Simulation summary

DFT (r2SCAN) run on BaGaGeH (space group P3m1, no. 156), (11-20) slab, 4.3 Å slab finished: computed Eg^dir = 0.915 eV
DFT (LDA) run on Cs2CuBrCl6 (space group I4/mmm), (100) surface, 11.2 Å film finished: computed Eg^dir = 0.306 eV
HISS run on GaS2 (space group P-1, no. 2) finished: computed Eg^dir = 2.614 eV, hole conductivity effective mass (directional harmonic mean) = 2.682 m₀
hybrid DFT (HSE06) run on Fr2NaInF6 (space group Fm-3m, no. 225), (110) slab, 6.4 Å slab finished: computed Eg^dir = 6.798 eV
hybrid DFT (HSE06) run on Cs2CaCdI6 (space group P-3m1), (10-10) surface, 14.3 Å film finished: computed Eg^dir = 3.561 eV
r2SCAN+D4+SOC run on AlAsSiS (space group P3m1, no. 156), two-dimensional crystal, number of layers: 1 finished: computed Eg^dir = 2.775 eV
HSE06+D3(BJ) run on platinum disulphide (space group P63mc, no. 186), two-dimensional crystal, 2-layer-thick film finished: computed Eg^dir = 2.268 eV
r2SCAN-L run on magnesium metagermanate, (110)-oriented film, approximately 8 Å thick, with S on the outermost O sites finished: computed Eg^dir = 0.938 eV